{"formula": "LaAg2Cd8Sn", "sg": "I41/amd", "xc": "r2SCAN", "volume [Å^3/atom]": 22}
{"formula": "ZnIn2Se4", "sg": "I-4", "case": "(100) surface", "xc": "r²SCAN+rVV10", "surface formation energy [J m⁻²]": 0.6}
{"formula": "thallium rhodium oxide (TlRh2O4)", "sg": "Pmmn", "xc": "r2SCAN", "B_0 [GPa]": 85}
{"formula": "NiBe", "sg": "Pm-3m", "xc": "r2SCAN", "heat of formation [eV per atom]": -0.5}
{"formula": "Sn5O6", "sg": "C2/c", "xc": "r2SCAN", "density [g/cm³]": 5.80, "energy relative to competing phases [meV per atom]": 46, "cohesive energy (E_coh) [eV per atom]": 4.51}
{"formula": "Si4O13P2", "sg": "P1", "xc": "r²SCAN+rVV10", "magnetization M [μ_B/atom]": 0.0}
{"formula": "Pa2CuAu3", "sg": "P6/mmm", "xc": "r2SCAN", "remark": "the magnetic order is undecided", "magnetization M [μ_B/atom]": 0.0}
{"formula": "Na2Sr4O10", "sg": "P-1", "xc": "r2SCAN", "magnetization M [μ_B/atom]": 0.0}
{"formula": "zinc telluride (Zn3Te4)", "sg": "C2/c", "case": "(10-4) surface, slab: large", "xc": "the study of adsorption in HSE06 (starting from r²SCAN+rVV10's structures)", "CO adsorption energy (HSE06) [eV]": -0.23}
{"formula": "Ta5Re2Pd intermetallic", "sg": "P4/mmm", "case": "(001) surface", "xc": "r2SCAN", "surface formation energy [J m⁻²]": 3.0}
{"formula": "ruthenium beryllium oxide (Ru3BeO)", "sg": "P3m1", "xc": "r2SCAN", "magnetization M [μ_B/atom]": 0.0}
{"formula": "SrAu4Zn2 intermetallic", "sg": "I4/mmm", "case": "(211) surface", "xc": "r2SCAN", "surface formation energy [J m⁻²]": 0.8}